Computed values

(Ti_Mg)_1(V_Mg)_1 in rock-salt MgO, 16-f.u. cell, minimum-energy arrangement found, unstressed, SG I4/mmm, axes of the pseudocubic cell labeled a ≤ b ≤ c, single domain, T = 0 K, fixed strain
functional: r2SCAN+rVV10 with PBEsol's Born charges and ε∞
remark: not checked against measurements; r2SCAN+rVV10 misses the rise in permittivity seen in real (Be,Mg)O films
b-axis relative permittivity between −1 and +1 MV/cm: 12.9
ΔP_b from 0 to 1 MV/cm (E ∥ b): 1.06 μC cm⁻²
energy stored per unit volume in a 1 MV/cm field parallel to b: 0.53 J/cm³

perovskite compound KNbO3, (110) film, ε_∥ = -2% (biaxial), Amm2 (C₂ᵥ¹⁴), pseudocubic a ≤ b, monodomain at 0 K with fixed strain
functional: r2SCAN+rVV10 with PBEsol's Born charges and ε∞
remark: this method missed its lab check; the cell is polar, so this may be a frozen ferroelectric's response
large-signal out-of-plane permittivity over ±1 MV/cm: 26.7
induced out-of-plane polarisation at a field of 1 MV/cm, in the stiffer sense: 2.17 μC cm⁻²
stored energy density U (E = 1 MV/cm, out of plane, stiffer polarity): 1.07 J/cm³

perovskite SrHfO3:Ce (1 Ce_Hf per 8 f.u.), zero-stress P-1 structure, a_pc ≤ b_pc ≤ c_pc, single domain, fixed strain, T = 0 K
functional: DFT-LDA
remark: not checked against measurements
dielectric constant along a between fields of ±1 MV/cm: 32.3
induced polarization along the a axis at E = 1 MV/cm: 2.77 μC cm⁻²
energy storage density at 1 MV/cm along the a axis: 1.38 J/cm³

perovskite CaTiO3 with 2 Nd for Ca and 1 Ca vacancy in 8 formula units, lowest arrangement found, stress-free, space group Pmm2, pseudocubic axes a ≤ b ≤ c, single domain at 0 K and fixed strain
functional: DFT (PBEsol)
remark: the same calculation in r2SCAN+rVV10 missed its lab check; the perovskite cell's tilts and polarity may come from its cation order; the cell is polar, so this may be a frozen ferroelectric's response; r2SCAN+rVV10 overestimates undoped CaTiO3's permittivity
dielectric constant along a between fields of ±1 MV/cm: 137
induced polarization along the a axis at E = 1 MV/cm: 12.03 μC cm⁻²
energy storage density at 1 MV/cm along the a axis: 5.09 J/cm³

(Nd, Ta) co-doped rutile TiO2 with 1 Nd and 1 Ta on Ti sites in 16 formula units, lowest-energy configuration found, relaxed at zero stress, space group Cm, ideal rutile axes a ≤ b, single domain, clamped, 0 K
functional: r2SCAN+rVV10 with PBEsol's Born charges and ε∞
remark: this method missed its lab check; the rutile cell is partly reconstructed; the rutile cell can't hold a distortion that may lower it; the cell is polar, so this may be a frozen ferroelectric's response; undoped rutile TiO2 comes out much too soft
b-axis relative permittivity between −1 and +1 MV/cm: 225
induced polarization along b at 1 MV/cm (stiffer sense): 18.22 μC cm⁻²
energy-storage density W at E = 1 MV/cm (E ∥ b, stiffer polarity): 9.11 J/cm³
induced polarisation along the b axis at 1 MV/cm (softer polarity): 21.46 μC cm⁻²
stored energy density ∫E dP from 0 to 1 MV/cm along b, on the softer side of the P–E curve: 10.17 J/cm³

perovskite SrZrO3 with 1 In and 1 Ta both substituting for Zr per 8 formula units, minimum-energy arrangement found, unstressed, SG P-1, axes of the pseudocubic cell labeled a ≤ b ≤ c, single domain, T = 0 K, fixed strain
functional: DFT-LDA
remark: not checked against measurements
dielectric constant along a between fields of ±1 MV/cm: 35.2
induced polarization along the a axis at E = 1 MV/cm: 3.03 μC cm⁻²
energy storage density at 1 MV/cm along the a axis: 1.51 J/cm³

(Na, Ta) co-substituted perovskite CaTiO3 (2 Na on Ca sites and 2 Ta on Ti sites per 8 formula units), one SQS supercell relaxed to zero stress, P1 symmetry, a_pc ≤ b_pc ≤ c_pc, monodomain, fixed-strain response at T = 0 K
functional: DFT (PBEsol)
remark: the same calculation in r2SCAN+rVV10 missed its lab check; the perovskite cell's tilts and polarity may come from its cation order; the cell is polar, so this may be a frozen ferroelectric's response; r2SCAN+rVV10 overestimates undoped CaTiO3's permittivity
dielectric constant along a between fields of ±1 MV/cm: 128
induced polarization P_ind (1 MV/cm, E ∥ a, stiffer sense): 10.95 μC cm⁻²
stored energy density ∫E dP from 0 to 1 MV/cm along a, in the stiffer sense: 4.50 J/cm³
field-induced polarization along a at 1 MV/cm (softer sense): 11.48 μC cm⁻²
a-axis stored energy density U at 1 MV/cm for the softer polarity: 4.52 J/cm³

B1-MgO/B1-ZnO (110) superlattice, superlattice of 1 and 1 alternating cation planes, stress-free, P4/mmm, pseudocubic a ≤ b, clamped single domain at 0 K
functional: DFT-LDA
remark: not checked against measurements; r2SCAN+rVV10 misses the rise in permittivity seen in real (Be,Mg)O films
out-of-plane dielectric constant between fields of ±1 MV/cm: 15.4
induced polarization perpendicular to the layers at E = 1 MV/cm: 1.27 μC cm⁻²
energy storage density at 1 MV/cm perpendicular to the layers: 0.64 J/cm³

RP-structured Ca4Zr3O10, film with -2% biaxial strain in the (001) plane, P21/c symmetry, ideal Ruddlesden-Popper frame with a ≤ b, single-domain state at constant strain and 0 K
functional: DFT (PBEsol)
remark: not checked against measurements; the Ruddlesden-Popper cell can't hold tilts that may lower it
large-signal out-of-plane permittivity over ±1 MV/cm: 38.8
through-thickness polarization induced by a 1 MV/cm field: 3.35 μC cm⁻²
volumetric energy storage density (ESD) at 1 MV/cm applied across the film thickness: 1.66 J/cm³

coherent periodic TiO2/HfO2 multilayer in the anatase structure with (001)-oriented layers, 5 and 1 cation planes in turn, stress-free, space group C2221, the ideal anatase cell's axes a ≤ b, single domain at 0 K and fixed strain
functional: DFT-LDA
remark: the same calculation in r2SCAN+rVV10 missed its lab check; functionals disagree on whether it's polar
out-of-plane dielectric constant between fields of ±1 MV/cm: 21.5
induced polarization perpendicular to the layers at E = 1 MV/cm: 1.82 μC cm⁻²
energy storage density at 1 MV/cm perpendicular to the layers: 0.91 J/cm³

boron-doped TiO2 in the rutile phase (3 B replacing Ti, 1 B interstitial, 16-f.u. cell), energetically most favorable arrangement found, no external stress, P1 space group, axes of the rutile parent cell with a ≤ b, single-domain fixed-cell response at 0 K
functional: r2SCAN+rVV10 with PBEsol's Born charges and ε∞
remark: this method missed its lab check; the rutile cell can't hold a distortion that may lower it; the cell is polar, so this may be a frozen ferroelectric's response; undoped rutile TiO2 comes out much too soft
b-axis relative permittivity between −1 and +1 MV/cm: 65.3
induced polarization along b at 1 MV/cm (stiffer sense): 5.60 μC cm⁻²
energy-storage density W at E = 1 MV/cm (E ∥ b, stiffer polarity): 2.69 J/cm³
induced polarisation along the b axis at 1 MV/cm (softer polarity): 5.79 μC cm⁻²
stored energy density ∫E dP from 0 to 1 MV/cm along b, on the softer side of the P–E curve: 2.77 J/cm³

perovskite BaTiO3:Pb (1 Pb_Ba per 8 f.u.), zero-stress R3m structure, a_pc ≤ b_pc ≤ c_pc, single domain, fixed strain, T = 0 K
functional: DFT-LDA
remark: the same calculation in r2SCAN+rVV10 missed its lab check; seems to include a switch that may be irreversible; the cell is polar, so this may be a frozen ferroelectric's response
ΔD/(ε_0 ΔE) along c between E = ±1 MV/cm: 294
ΔP_c at 1 MV/cm (E ∥ c, stiffer sense): 7.03 μC cm⁻²
dielectric energy density at 1 MV/cm along the stiffer of the ±c directions: 3.18 J/cm³
P_ind (1 MV/cm, c axis, softer polarity): 44.86 μC cm⁻²
c-axis energy storage density (ESD) at 1 MV/cm for the softer polarity: 4.20 J/cm³